First-principles data

[r2SCAN+rVV10] monoclinic CuSc2SbTe2 (P2/m), (001) face: workfunction = 5.07 eV
[r2SCAN+rVV10] hexagonal Ru2ZnSn (P63/mmc), (11-20) face: workfunction = 4.69 eV
[r²SCAN] orthorhombic Fe2Ga (Pnma), (210) face: workfunction = 4.64 eV
[r2SCAN+rVV10] rhombohedral K2NbSe2 (R3m), (0001) face: workfunction = 3.33 eV
[r²SCAN] BaCu2Si (Pmmn), (102) surface: workfunction = 2.19 eV
[r²SCAN] tetragonal Co3Rh3Al2 (P4/mmm), (103) face: workfunction = 4.66 eV
[r²SCAN] cubic Y2RuAl (Fm-3m), (210) face: workfunction = 3.05 eV
[r²SCAN] trigonal Pt3AgSn4 (P-3m1), (0001) face: workfunction = 3.67 eV
[r2SCAN+rVV10] orthorhombic Ni3P (Pnma), (011) face, NM calculation: workfunction = 4.86 eV
[r²SCAN] cubic TaMnCo2 (Fm-3m), (331) face: workfunction = 4.46 eV
[r²SCAN] CaGdSc4O8 (Pmn21), (010) surface: workfunction = 3.28 eV
[r²SCAN] orthorhombic KTa2S4 (Pmmn), (010) face: workfunction = 0.95 eV